Simulation summary

[r2SCAN meta-GGA] TaMn4Ru (space group F-43m), nickel on the ruthenium site, 1-in-4 replacement: a-axis lattice constant = 6.618 angstrom, average of the 16 shortest interatomic distances from the doping site = 2.753 angstrom, volume change per atom = -0.674 %
[r2SCAN+D3(BJ)] AgSO4 (space group P-1), neutral O interstitial, 36-atom cell: D(E) averaged from about 0.4 eV below to about 0.4 eV above EF = 0.301 states/eV per atom
[r2SCAN+D3(BJ)] MgVI4, freestanding sheet: maximum local spin moment = 2.803 Bohr magnetons
[HSE06 hybrid DFT] Hf3Zr4TiN8 (space group Cm), neutral vacancy on the hafnium sublattice (site 3 of 3), 48-site supercell: D(E) averaged from about 0.4 eV below to about 0.4 eV above EF = 0.248 states/eV per atom
[HSE06 hybrid DFT] Cu3Au-type NbIr3, aluminum on the niobium site, 1-in-8 replacement (remark: doubtful): energy of substitution = 0.67 eV
[PET-OMat-S (machine-learned potential)] Cu3AsTe4 (space group Pmn21): lowest zone-centre optic mode frequency (negative when imaginary) = 31.76 cm^-1
[MACE-MPA-0 (machine-learned potential)] BaAu8Cu4 (space group C2/m), Ag substituting for Au (14-fold site), 1 in 16: energy of substitution = 0.08 eV
[DFT-LDA] η-Fe5Si3, copper on the silicon site, 1-in-12 replacement: D(E) averaged from about 0.4 eV below to about 0.4 eV above EF = 0.919 states/eV per atom, spin polarisation near the Fermi level = -47.16 %, net spin magnetic moment per cell = 34.04 Bohr magnetons, maximum local spin moment = 2.363 Bohr magnetons
[OFR2] TaSi2C3 (space group Cm), neutral C-on-Si antisite (site 4 of 4), 36-atom cell, from the pure elements (remark: doubtful: it includes the strain energy of another functional's geometry): E_form = 3.11 eV
[PBEsol+U] Ruddlesden–Popper Sr3Ti2O7 (space group I4/mmm), P substituting for Ti, 1 in 8 (remark: doubtful: the moment doesn't fit the electron count, so bands are partly filled on this k-mesh): net spin magnetic moment per cell = 0.778 Bohr magnetons, maximum local spin moment = 0.193 Bohr magnetons
[r2SCAN+rVV10] CsMnBiCl6 (space group P312): magnetic moment per atom = 0.56 μB/atom
[vdW-DF3-opt1] Au3Cu3Ga(0001) surface (space group P63/m), 6.7 Å slab: calculated band gap Eg = 0.00 eV
[HSE06 hybrid DFT] SrNiF6(11-20) surface (space group R-3m), 10.7 Å slab: calculated band gap Eg = 3.76 eV
[DFT (PBEsol)] Na2ScSbTe4 (space group P2/m), lead on the antimony site, 1-in-4 replacement: energy of substitution = 0.03 eV
[HSE06 hybrid DFT] Co2Al5 (space group P63/mmc), tungsten on the cobalt site (12-fold site), 1-in-8 replacement: D(E) averaged from about 0.4 eV below to about 0.4 eV above EF = 0.257 states/eV per atom
[DFT (PBEsol)] hafnium germanate (space group C2/c), silver on the hafnium site, 1-in-4 replacement (remark: doubtful: it relaxed to a cell whose proportions differ from the given one's by over 8%): energy of substitution = 13.63 eV
[MACE-MPA-0 (machine-learned potential)] Au4AgCu2Sn5 (space group P3m1), neutral vacancy on the tin sublattice (site 2 of 5), 36 atoms per supercell, pure elements as reference: E_form = 1.04 eV
[r2SCAN+D3(BJ)] SrAg2RhF8 (space group P2/m), neutral vacancy on the silver sublattice, 36 atoms per supercell, pure elements as reference (remark: doubtful: it includes the strain energy of another functional's geometry): E_form = 1.40 eV
[DFT (PBEsol)] NiAs-type AlP (space group P63/mmc), Sb substituting for P, 1 in 18: energy of substitution = 1.42 eV
[rev-vdW-DF2] scandium monochloride (space group R-3m), freestanding sheet, 1L nanosheet: workfunction = 4.62 eV
[HSE06 hybrid DFT] lithium zirconate(010) surface (space group Cmmm), 14.2 Å slab: IP = 6.95 eV
[HISS] A15 Ti3Pt: D(E) averaged from about 0.4 eV below to about 0.4 eV above EF = 0.814 states/eV per atom
[HSE12] SrRh2Ga2 (space group Cmme), silicon on the gallium site (4-fold site), 1-in-12 replacement: D(E) averaged from about 0.4 eV below to about 0.4 eV above EF = 0.295 states/eV per atom
[mBEEF] RuIr5 (space group P4/mmm), (110) surface, 3.8 Å film: D(E) averaged from about 0.2 eV below to about 0.2 eV above EF = 1.866 states/eV per atom